DFT results

r2SCAN+rVV10 gives tetragonal FeCoPt2 (#139) a net magnetic moment of 1.49 μB/atom.
r2SCAN+U+rVV10 gives orthorhombic Cs2Co3Cl8 (#65) a net magnetic moment of 0.00 μB/atom.
r2SCAN+rVV10 predicts that Zn2P2S6 (C2) has a net magnetic moment of 0.00 μB/atom.
DFT-r2SCAN gives tetragonal BaSrTaMoO6 (#129) a net magnetic moment of 0.00 μB/atom.
DFT-r2SCAN predicts that BeHfN2 (P21/c) has a net magnetic moment of 0.00 μB/atom.
DFT-HSE06 gives cubic Rb6Ag2OS (#225) a net magnetic moment of 0.00 μB/atom.
DFT-r2SCAN gives KHgF3 (P4/mmm) a net magnetic moment of 0.00 μB/atom.
r2SCAN+rVV10 predicts that hexagonal PaO2Cl (#194) has a net magnetic moment of 0.00 μB/atom.
r2SCANh predicts that tetragonal Cs2NbOCl5 (#107) has a net magnetic moment of 0.00 μB/atom.
r2SCAN+U gives monoclinic Fe8Si3O16 (#6) a net magnetic moment of 0.96 μB/atom.
DFT-r2SCAN gives cubic NaCaP (#216) a net magnetic moment of 0.00 μB/atom.
HSEsol gives orthorhombic CaMgPoTe (#24) a net magnetic moment of 0.00 μB/atom.
r2SCAN+U predicts that tetragonal CaCoO2 (#113) has a net magnetic moment of 0.00 μB/atom.
DFT-r2SCAN predicts that tetragonal ThMnPN (#129) has a net magnetic moment of 0.00 μB/atom.
r2SCAN+D4 predicts that rhombohedral (H3O)Cl (#160) has a net magnetic moment of 0.00 μB/atom.
DFT-r2SCAN gives LaNi5H6 (P3m1) (remark: the magnetic order is undecided) a net magnetic moment of 0.07 μB/atom.